DFT results

Formula & Space group & System & Theory & Result \\
\hline
Y4Zr & I4/m & - & r2SCAN & cell volume per atom 31 A^3/atom \\
In2GaSn & Fm-3m & - & r2SCAN & average atomic basin volume of indium from Bader analysis 24.8 Å3; average atomic basin volume of gallium from Bader analysis 22.7 Å3; average atomic basin volume of tin from Bader analysis 27.8 Å3 \\
CsLi3(NO3)4 & R32 & - & r2SCAN & average Bader charge of Cs 0.91 e; average Bader charge of Li 0.93 e; average Bader charge of N 0.89 e; average Bader charge of O -0.61 e \\
SbAs2 & C2/m & - & r2SCAN+rVV10 & bare conduction-electron plasma energy Ep 1.86 eV; lowest unscreened intraband plasma energy over electric-field directions 1.54 eV; first (lowest) plasmon energy 17.73 eV; total solar absorptance of an opaque surface 42 %; daylight transmittance of a 10 nm film 15 %; width of the hyperbolic region 0.00 eV \\
La3Ir2Pd2Sn4 & Immm & 193Ir Mössbauer spectroscopy & r2SCAN & Ir Mössbauer shift δ (w.r.t. Ir metal) -0.69 mm/s \\
Ca4Ag3Sn & R-3m & - & r2SCAN & DOS at EF 0.44 per eV per atom \\
La8Co3Au2 & C2/m & - & r2SCAN & resistivity–mean free path product along the worst axis 36.2 ×10⁻¹⁶ Ω m² \\
Li2SrGeO4 & P3121 & - & r2SCAN & minimum germanium–oxygen bond distance d_min 1.76 angstrom; minimum lithium–oxygen bond distance d_min 1.93 angstrom; minimum strontium–oxygen bond distance d_min 2.57 angstrom \\